Task: estimate the DFT (r2SCAN) result for Sc3InS6 in R3 (remark: no self-trapped carrier was found).
Answer: self-trapping energy of the hole polaron 0.00 eV

Task: estimate the DFT (r2SCAN) result for Li4TiO4 in Cmcm.
Answer: self-trapping energy of the hole polaron 0.67 eV and ε_STH − ε_VBM 1.71 eV

Q: What does DFT (r2SCAN) give for Mg2SnGeN4 in Pc (remark: no self-trapped carrier was found)?
A: The self-trapping energy of the hole polaron is 0.00 eV.

Task: estimate the DFT (r2SCAN) result for two-layer pseudowollastonite (CaSiO3) in C2/c.
Answer: self-trapping energy of the hole polaron 1.049 eV and ε_STH − ε_VBM 2.72 eV

Q: What does r²SCAN+rVV10 give for SO2F2 in P4_12_12?
A: The self-trapping energy of the hole polaron is 0.717 eV and the ε_STH − ε_VBM is 1.76 eV.

Task: estimate the r²SCAN+rVV10 result for γ-CuBr in F-43m (remark: no self-trapped carrier was found).
Answer: self-trapping energy of the hole polaron 0.00 eV